monoclinic ordered In₀.₅Ga₀.₅AlO₃ [Cm], m/n superlattice, m = 1, n = 1 by optB86b-vdW -> reciprocal of the direction-averaged inverse hole effective mass 3.284 m₀
tetragonal HgAlGaS₄ [I4̄], m/n superlattice, m = 1, n = 1 by GGA-PBEsol -> reciprocal of the direction-averaged inverse hole effective mass 0.415 m₀
tetragonal ordered Cd₀.₅Zn₀.₅S [P4̄m2] by GGA-PBE -> reciprocal of the direction-averaged inverse hole effective mass 0.327 m₀
monoclinic ordered ThNBr₀.₅Cl₀.₅ [P2₁/m], m/n superlattice, m = 2, n = 2 by r2SCAN+SOC -> reciprocal of the direction-averaged inverse hole effective mass 1.170 m₀
rhombohedral YInN₂ [R3̄m] by LDA -> reciprocal of the direction-averaged inverse hole effective mass 0.612 m₀
monoclinic LaScAg₂O₄ [P2/c], m/n superlattice, m = 2, n = 2 by r²SCAN (remark: doubtful) -> reciprocal of the direction-averaged inverse hole effective mass 1.561 m₀
trigonal Sc₂InN₃ [P3m1] by GGA-PBEsol (remark: doubtful) -> reciprocal of the direction-averaged inverse hole effective mass 0.670 m₀
cubic KTlTeCl₆ [F4̄3m], m/n superlattice, m = 1, n = 1 by PW91 -> reciprocal of the direction-averaged inverse hole effective mass 2.207 m₀
tetragonal Cs₂SnPbCl₆ [P4/mmm], m/n superlattice, m = 2, n = 2 by GGA-PBEsol -> reciprocal of the direction-averaged inverse hole effective mass 0.116 m₀
rhombohedral Bi₂ScFeO₆ [R3], m/n superlattice, m = 1, n = 1 by r²SCAN -> reciprocal of the direction-averaged inverse hole effective mass 1.660 m₀, largest local magnetic moment (spin contribution) 4.094 Bohr magnetons
Pb2Sn2S2TeSe [Pm], 1 + 1 superlattice by GGA-PBE (remark: doubtful: the gap is so narrow that the bands may be inverted) -> reciprocal of the direction-averaged inverse hole effective mass 0.127 m₀
Li2NbBiO6 [R-3], 1 + 1 superlattice by PW91 -> reciprocal of the direction-averaged inverse hole effective mass 2.304 m₀